Calculated properties

CaPb7Ti12O32 (11-2) (Cm) was studied in r²SCAN+rVV10, where its specific surface energy equals 0.67 J/m².
The (01-14) surface of Zr9O2N4 (P-3c1) was studied in DFT-PBEsol, where its specific surface energy equals 2.21 J/m².
tricobalt phosphide (110) (I-4) was studied in DFT-r2SCAN, where its specific surface energy equals 1.40 J/m².
Within DFT-r2SCAN, GdHf2N3 (10-13) (P-3m1) is found to have a specific surface energy of 1.69 J/m².